Simulation summary

We ran r²SCAN on ZrSi2CGe2 (space group P3m1, No. 156) (remark: doubtful: it includes the strain energy of another functional's geometry) and found that its energy of formation is 0.19 eV/atom.
When Ti3S4Se2 (space group P-3m1, No. 164) is calculated with PET-OMAD-S (machine-learned potential) (remark: doubtful: it includes the strain energy of another functional's geometry), the energy of formation is -1.28 eV/atom.
We ran GGA-PBE on RuZrPb2O6 (space group P4/mmm, No. 123) and found that its volume is 13.7 Å³/atom.
We ran r²SCAN on Sr2HfTiO6 (space group Amm2) (+2.4% uniaxial strain along [100], other dimensions held) and found that its mean distance to the nearest neighbour is 2.103 Å, its shortest distance from Sr to its first shell of neighbours is 2.714 Å and its longest distance from Sr to its first shell of neighbours is 3.028 Å.
When TiGeO4 (space group Cmmm, No. 65) (+1.6% biaxial strain in the (001) plane) is calculated with GGA-PBE, the lattice constant a is 6.581 Å, the lattice constant b is 6.609 Å, the lattice constant c is 2.895 Å, the density is 4.866 g/cm³, the mean distance to the nearest neighbour is 1.928 Å and the shortest distance from Ti to its first shell of neighbours is 1.943 Å.
We ran SevenNet-0 (machine-learned potential) on Ru2LaNaO6 (space group I-42m, No. 121) (+1.6% biaxial strain in the (001) plane) and found that its volume is 12.2 Å³/atom.
When FeSbO4 (space group F222) is calculated with LDA+U, the net moment is 0.00 μB/atom.
When germanium diselenide (GeSe2) (space group P3_221, No. 154) is calculated with LDA, the density is 5.115 g/cm³, the mean distance to the nearest neighbour is 2.376 Å, the lattice constant a is 5.975 Å, the lattice constant c is 7.264 Å and the mean distance from the Se site to its 2 nearest neighbours is 2.379 Å. When GeSe2 (amorphous) is measured, the density is 4.22 g/cm³.
When RuAl2 (space group Fddd) (+1% uniaxial strain along [100]) is calculated with PET-MAD-S 1.6 (machine-learned potential), the energy relative to the unstrained cell is 1.271 meV/atom and the uniaxial stress, positive in tension is 2.950 GPa.
When CoPdNi2 (space group Pmm2) (-1.2% biaxial strain in the (010) plane) is calculated with GGA-PBE, the density of states within about 0.2 eV of the Fermi level is 1.368 states/eV per atom, the mean Fermi velocity is 2.249 10⁵ m/s, the spin polarisation near the Fermi level is -78.82 % and the largest spin moment on one atom is 1.785 μB.
When TiZr4N5 (space group R-3m, No. 166) is calculated with SCAN, the density of states within about 0.2 eV of the Fermi level is 0.345 states/eV per atom.
We ran HSE03 on Al2PSb (space group R3m) and found that its computed band gap is 0.95 eV.
We ran GGA-PBEsol on MnAu2 (space group I4/mmm) and found that its lattice constant a is 3.333 Å, its lattice constant c is 8.630 Å, its density is 15.55 g/cm³ and its mean distance to the nearest neighbour is 2.735 Å. Measurements on it find a = 3.359, c = 8.746 Å (C11b) and a density of 15.33 g/cm³ (body-centred tetragonal, powder, Debye-Scherrer X-ray diffraction).
When SnCuPF (space group P4/mmm) is calculated with r²SCAN, the volume is 17.1 Å³/atom.
When TiSc3N4 (space group Pm-3m, No. 221) is calculated with LDA (remark: without LO-TO splitting), the top optical phonon is 582 cm-1.
When GeSi3C3Sn (space group P3m1, No. 156) is calculated with AM05, the density of states within about 0.2 eV of the Fermi level is 0.145 states/eV per atom.